Simulation summary

Crystal, Functional, Singlet–triplet gap (ES − ET) [eV]
"NV⁻ in diamond at (−1, −1, 0)% strain, 2.4% ¹³C", r2SCAN with broken-symmetry determinants, 0.30